compound & system & theory & remark & minimum Ti–Br bond length [Å] & largest bond length d(Ti–Br) [Å] & min. Ti-Si bond length (to surface) [Å] & max. Ti-Si bond length (adsorbate-substrate) [Å] & min. Ti-Co bond length (to surface) [Å] & max. Ti-Co bond length (adsorbate-substrate) [Å] \\
\hline
clean Si-Co-Si trilayer-terminated CoSi$_2$(111) & Ti atom (in Br3Ti; bonded to 3 Br, and to 4 Si and 3 Co of the surface) of reacted TiBr4 (split into Br3Ti (on Co and Si) and Br (on Co and Si)), adsorbate coverage of 0.91 per nm² & r²SCAN+rVV10 & other products may be lower & 2.40 & 2.67 & 2.56 & 2.83 & 2.72 & 3.05 \\